Computed values

| formula | case | method | shortest bond from adsorbate O to surface In [Å] | largest change in C–O bond distance upon adsorption [Å] | largest change in O–H bond distance upon adsorption [Å] | largest change in C–H bond distance upon adsorption [Å] |
|---|---|---|---|---|---|---|
| methanol adsorbed on clean InAs(110) | coverage 0.64 per nm², intact | r2SCAN+rVV10 | 2.34 | 0.019 | 0.016 | -0.005 |